Simulation summary

According to PBEsol, t-phase Hf0.5Zr0.5O2 (P42/nmc) with 12.5% Gd (cation-site basis) and 3.12% compensating O vacancies (O-site basis) (no applied stress, one SQS realization with cell contents Hf14Zr14Gd4O62) (remark: not checked against measurements; the tetragonal cell is distorted, and is tetragonal only on average; nearer to cubic than to tetragonal; 4f levels left out) has a computed VBM–CBM gap (counting any defect levels) of 3.93 eV.

At the r2SCAN+rVV10 level, an anatase TiO2 supercell of 16 formula units with 1 Ba and 2 Ta substituting for Ti (most stable of the configurations tested, unstressed, P1 space group) (remark: not checked against measurements) shows a computed VBM–CBM gap of 2.14 eV.